Simulation summary

[rVV10] RhNi3 (space group Pm-3m): volume = 12.1 Å³ per atom
[r2SCAN+SOC] PtPd3Au2 (space group P4/mmm, tetragonal), (101) surface plane, 13.6 Å thick film: DOS within ~0.2 eV of EF = 1.126 states/eV per atom
[PBEsol] K2Na2ThO4 (space group C2/m), (001) surface, 21.3 Å film: IP = 2.70 eV
[PBEsol] PdAg2GaF6 (space group P-1), neutral He interstitial, 30-atom cell, from the pure elements: formation enthalpy = 0.70 eV